First-principles data

HSE06 on r2SCAN+rVV10 geometries predicts that a free-standing HfO2 slab (parent phase: tetragonal P42/nmc, orientation: (001), cation layers: 7) (indexed on a 3.6 × 3.6 × 5.2 Å cell, bare) (remark: not checked against measurements; the k-mesh can miss a band edge) has an electron affinity from the bulk CBM, averaged over both surfaces of 2.82 eV.
one-shot HSE06 on r2SCAN+rVV10 orbitals and geometries gives a free-standing Hf0.5Zr0.5O2 slab (parent phase: monoclinic P21/c, orientation: (011), cation layers: 7) (Hf and Zr in alternate planes, bare) (remark: not checked against measurements; the k-mesh can miss a band edge) a bulk-based electron affinity of the surface with the higher vacuum level of 2.01 eV and an electron affinity χ of the lower-E_vac face, referenced to the bulk conduction band minimum of 1.61 eV.
r2SCAN+rVV10 predicts that an unsupported 6-cation-layer ZrO2 (001) slab cleaved from the antipolar Pbca phase (indexed on a 10.1 × 5.3 × 5.1 Å cell, with 2 H2O taken up on each face per 53 Å² cell) (remark: not checked against measurements; sensitive to the arrangement of H; the k-mesh can miss a band edge) has an electron affinity from the bulk CBM, averaged over both surfaces of 2.09 eV.
one-shot HSE06 on r2SCAN+rVV10 orbitals and geometries predicts that a freestanding rutile-type GeO2 (P42/mnm) nanosheet with (001) faces and a thickness of 7 cation layers (bare) (remark: not checked against measurements; the k-mesh can miss a band edge) has an electron affinity from the bulk CBM, averaged over both surfaces of 4.46 eV.
one-shot HSE06 on r2SCAN+rVV10 orbitals and geometries predicts that a free-standing (0001) film of 6 cation layers cut from layered hexagonal (P63/mmc) AlN (indexed on a 3.3 × 3.3 × 4.1 Å cell, bare) (remark: not checked against measurements; the k-mesh can miss a band edge) has an electron affinity from the bulk CBM, averaged over both surfaces of 0.84 eV.
one-shot HSE06 on r2SCAN+rVV10 orbitals and geometries predicts that an isolated slab of 6 cation layers cleaved from bulk α-Ga2O3 (corundum, R-3c) along the (10-10) plane (indexed on a 5.0 × 5.0 × 13.4 Å cell, bare) (remark: not checked against measurements; the k-mesh can miss a band edge) has an electron affinity from the bulk CBM, averaged over both surfaces of 4.15 eV.
r2SCAN+rVV10 predicts that a free-standing (0001) film of 5 cation layers cut from layered hexagonal (P63/mmc) GaN (indexed on a 3.3 × 3.3 × 4.7 Å cell, bare) (remark: not checked against measurements; the k-mesh can miss a band edge) has an electron affinity from the bulk CBM, averaged over both surfaces of 3.15 eV.
one-shot HSE06 on r2SCAN+rVV10 orbitals and geometries gives a free-standing (01-12) film of 8 cation layers cut from α (corundum, R-3c) Al2O3 (indexed on a 4.8 × 4.8 × 13.0 Å cell, at -2% biaxial strain, bare) (remark: not checked against measurements; the k-mesh can miss a band edge) an electron affinity from the bulk CBM, averaged over both surfaces of -0.33 eV.
r2SCAN+rVV10 gives a freestanding rutile-type TiO2 (P42/mnm) nanosheet with (001) faces and a thickness of 10 cation layers (2×2 cell, with 4 NH3 taken up on each face per 84 Å² cell) (remark: not checked against measurements; sensitive to the arrangement of H; the k-mesh can miss a band edge) an electron affinity from the bulk CBM, averaged over both surfaces of 1.76 eV.
r2SCAN+rVV10 gives a free-standing (0001) film of 4 cation layers cut from hexagonal (P-3m1) La2O3 (indexed on a 3.9 × 3.9 × 6.1 Å cell, bare) (remark: not checked against measurements; the k-mesh can miss a band edge) an electron affinity from the bulk CBM, averaged over both surfaces of 1.42 eV.